DFT results

Task: estimate the AFQMC on cohesion (against r2SCAN) result for SrCa2O3 in P-3m1.
Answer: auxiliary-field quantum Monte Carlo correction to the cohesive energy -0.15 eV/atom